[r2SCAN] LaPt2Be3 (P6/mmm): volumetric mass density = 9.98 g/cm3, ΔE vs. competing phases = 182 meV atom⁻¹, D(E_F) = 0.40 per eV per atom
[r2SCAN+rVV10] Cs2SnSe3 (Cmcm): volumetric mass density = 4.61 g/cm3, ΔE vs. competing phases = 49 meV atom⁻¹, atomisation energy per atom = 3.25 eV atom⁻¹